DFT results

compound; space group; system; theory; remark; result
intermetallic CrRhNi2; F222, #22; +2.4% biaxial strain in (001), no Poisson relaxation; LAK; -; total magnetic moment per atom 0.35 μB per atom
intermetallic TaNbSn4; I422, #97; -; HSE12s; -; calculated band gap 0.00 eV
magnesium mercury sulfide (MgHg4S5); P3m1, #156; P3m1 chemical order, 10% hetero-pairs; r²SCAN+D4; doubtful: it includes the strain energy of another functional's geometry; formation energy per atom -0.52 eV/atom
Co3Al2; R-3m; +1.6% uniaxial strain along [0001]; DFT-r2SCAN; -; total magnetic moment per atom 0.69 μB per atom
intermetallic MnFe2Ni5; Cmmm, #65; -; DFT-r2SCAN; -; total magnetic moment per atom 1.63 μB per atom
thallium mercury bromide (TlHgBr3); Pm-3m, #221; -; DFT-r2SCAN; -; formation energy per atom -0.75 eV/atom
Na3MnCl5; I4/mcm; -; DFT-PBEsol; -; formation energy per atom -1.49 eV/atom
Br2Cl4CsIrRb; I-4m2, #119; biaxial ε_∥ = +3.6%, (001) plane; PBEsol+SOC; doubtful: the average over energy may be far from the value at the Fermi level itself, and can even change the other way; electronic density of states near the Fermi level (within about 0.2 eV) 0.452 states/eV per atom